{"formula": "hexagonal Ta3C2P", "sg": "P6_3/mmc, no. 194", "xc": "r2SCAN meta-GGA", "heat of formation [eV per atom]": -0.74}
{"formula": "orthorhombic Ti3Ru2PdSb3", "sg": "Imm2, no. 44", "xc": "r2SCAN meta-GGA", "mean atomic volume [Å³/atom]": 19.3}
{"formula": "U2Hf5N5", "sg": "I4/mmm", "xc": "the learned potential PET-OMATPES, at its own relaxed structure and not DFT's", "MLIP equilibrium volume V0 [Å³/atom]": 13.11, "formation energy after relaxation with a machine-learned potential only [eV per atom]": -1.520, "ML-potential energy above competing phases at the potential's own optimised structure [meV per atom]": 117}
{"formula": "tetragonal AlPaO4", "sg": "I4_1/amd, no. 141", "case": "temperature: 1200", "xc": "PET-MAD corrected by r2SCAN, by classical dynamics", "average linear CTE (300–1200 K, MD with a DFT-corrected MLIP) [10⁻⁶/K]": 5.5}
{"formula": "LaMn3Cr4O12", "sg": "Im-3", "xc": "r2SCAN+U", "heat of formation [eV per atom]": -2.48}
{"formula": "cubic ReGa4", "sg": "Im-3m, no. 229", "xc": "r2SCAN meta-GGA", "heat of formation [eV per atom]": -0.14}
{"formula": "monoclinic Sc2ZrCl4", "sg": "Cm, no. 8", "xc": "r2SCAN meta-GGA", "heat of formation [eV per atom]": -1.85}
{"formula": "rhombohedral MgMn4CoNi4", "sg": "R-3m, no. 166", "xc": "r2SCAN meta-GGA", "heat of formation [eV per atom]": -0.26}
{"formula": "tetragonal LiBePS4", "sg": "P-42c, no. 112", "xc": "r2SCAN+rVV10", "heat of formation [eV per atom]": -0.81}
{"formula": "ε-ZrH2", "sg": "I4/mmm, no. 139", "xc": "r2SCAN meta-GGA", "net magnetic moment μ [μB per atom]": 0.00}
{"formula": "trigonal NiCo3O3F2", "sg": "P3m1, no. 156", "xc": "r2SCAN+rVV10", "calculated bandgap energy [eV]": 1.06}
{"formula": "monoclinic Ni4ZnGaP2", "sg": "Pm, no. 6", "case": "spin-unpolarized", "xc": "r2SCAN meta-GGA", "heat of formation [eV per atom]": -0.41}